At the DFT-r2SCAN level, the (01-12) facet of F6GeZn (#148) (top layer F, then 2 F, from the bulk band edges) shows an electron affinity (EA) of 5.18 eV.

At the DFT-r2SCAN level, a random alloy of SrW0.1Mo0.9O4 (I41/a) shows an atomic volume of 14.6 Å³/atom.

At the r²SCAN+U level, beta-CrO4P shows a ΔE_hull of 0.0 meV/atom and a mass density of 3.94 g cm⁻³.

At the DFT-HSE06 level, a defect pair of a magnesium-on-hafnium substitution and a lanthanum-on-hafnium substitution (Mg_Hf–La_Hf) in m-HfO2 (remark: the host may rearrange around La_Hf–Mg_Hf(-1)) shows a (3−/−) level relative to the valence band maximum of 1.88 eV and a (3−/−) level's depth below the conduction band minimum of 3.81 eV.

At the DFT-r2SCAN level, diffusion of zinc-site scandium via zinc vacancies in wurtzite OZn (#186) (q=-1) shows a migration energy barrier E_m parallel to the (0 0 1) plane of 1.20 eV, a highest saddle-point energy for solute jumps of 0.72 eV and a 3D migration energy E_m (upper bound) of 1.30 eV.

According to DFT-r2SCAN, BaMn4O8 (I4/m) has a formation enthalpy of -2.23 eV per atom.

At the DFT-r2SCAN level, the (0001) facet of Hf5S8 (#166) (top layer half a layer of Hf, then 4 S) shows a γ_surf of 0.53 J/m².

At the r²SCAN+rVV10 level, the (001) surface of BaAg2SnSe4 (I222) (ending in AgSe2 over BaSn) shows a γ_surf of 0.43 J/m².

According to DFT-HSE06, the random-alloy phase of Hf0.925Si0.075O2 (#14) has a calculated E_gap of 5.68 eV.

At the DFT-r2SCAN level, a defect pair of oxygen in an interstitial position and a boron-on-silicon substitution (O_i–B_Si) in β-N4Si3 (remark: B_Si–O_i(0) can rearrange into a lower defect; B_Si–O_i can rearrange into a lower defect) shows a binding energy E_b (positive means attraction) for B_Si⁰ + O_i⁰ -> (B_Si-O_i)⁰ of 0.90 eV.

According to r²SCAN with HSE06 band edges, a nitrogen-on-oxygen substitution (N_O) in O4SiZn2 phase II has an emission FWHM at 300 K for hole capture in charge state -1 of 0.68 eV.

According to DFT-r2SCAN, the (100) facet of H2O2PRb (#62) (top layer H, then RbPO2) has a γ_surf of 0.21 J/m².